{"formula": "perfect crystal of fcc Cu", "case": "pulled normal to (113) at 0 K with the lateral lattice held and no shear, in its smallest cell, which allows no slip", "xc": "DFT (r2SCAN)", "mean lateral stress (at the highest normal stress, tension positive) [GPa]": 15.7}
{"formula": "Σ9 (114)[1-10] symmetric tilt grain boundary in bcc W", "case": "uniaxial tensile strain along the GB normal, no Poisson contraction, 0 K, 34-site bicrystal, narrowest width 4.5 Å, GB separation 13 Å, cutoff energy 450 eV", "xc": "DFT (r2SCAN)", "mean lateral stress (at the highest normal stress, tension positive) [GPa]": 18.7, "shear stress on the boundary plane (at the highest normal stress) [GPa]": 0.0}